At the SOGGA11 level, LaAg2Sn2 in I4/mmm shows a density of states within about 0.2 eV of the Fermi energy of 0.274 states/eV per atom.
At the HSE12+SOC level, LaScZn4 in P6/mmm shows a density of states within about 0.2 eV of the Fermi energy of 0.485 states/eV per atom.
According to r2SCAN, Ta3Zr5 in P4/mmm has a density of states within about 0.2 eV of the Fermi energy of 1.616 states/eV per atom.
According to r2SCAN, CaLaIn4 in Imm2 (-3% uniaxial strain along [100], other dimensions held) has a density of states within about 0.2 eV of the Fermi energy of 0.494 states/eV per atom, an E(ε) − E(0) of 8.067 meV per atom and an applied uniaxial stress (σ > 0 for tension) of -3.190 GPa.
According to r2SCAN, fluorite-type PtAl2 in Fm-3m (+3.38% shear strain between [001] and [110]) has a density of states within about 0.2 eV of the Fermi energy of 0.378 states/eV per atom, a Fermi velocity averaged over the Fermi surface of 10.26 10⁵ m/s, an E(ε) − E(0) of 3.035 meV per atom and a σ_shear of 1.609 GPa.
At the OFR2 level, D019 WIr3 in P63/mmc (remark: doubtful) shows a density of states within about 0.2 eV of the Fermi energy of 0.607 states/eV per atom.
According to HSE06, InTl2 in I4/mmm has a density of states within about 0.2 eV of the Fermi energy of 0.348 states/eV per atom and a Fermi velocity averaged over the Fermi surface of 10.34 10⁵ m/s.
At the mBEEF level, Ti3Ru in Cmcm shows a density of states within about 0.2 eV of the Fermi energy of 0.906 states/eV per atom.
According to LDA, SrIrGe3 in I4mm has a density of states within about 0.2 eV of the Fermi energy of 0.333 states/eV per atom.
At the PBEsol level, LaAuZnGa2 in I-4m2 (on the lattice of LaCuZnGa2) shows a density of states within about 0.2 eV of the Fermi energy of 0.342 states/eV per atom, an isotropically averaged Drude plasma energy of 5.593 eV, an intraband plasma frequency ωp (E ∥ ab) of 5.351 eV, a ħω_p,c of 6.049 eV, a ⟨ρλ⟩ (orientational average) of 13.22 10⁻¹⁶ Ω m² and a ρλ figure of merit for basal-plane transport of 14.61 10⁻¹⁶ Ω m².
At the mBEEF level, Sn3Pb2Si3 in Amm2 (at 3 GPa) shows a density of states within about 0.2 eV of the Fermi energy of 0.079 states/eV per atom.
At the PBEsol level, MgHg2S3 in Immm (on the lattice of MgCd2S3) shows a density of states within about 0.2 eV of the Fermi energy of 0.280 states/eV per atom.